First-principles data

Formula  Space group  System  Theory  Remark  Result
L10 MnPd  -  -  DFT (PBEsol)  not the ground state  total magnetic moment per atom 2.20 μB per atom
LuMg8Rb2Sb8Y  C2/m, No. 12  +2% (001) biaxial strain  DFT (PBEsol)  -  mean atomic volume 29.7 Å³/atom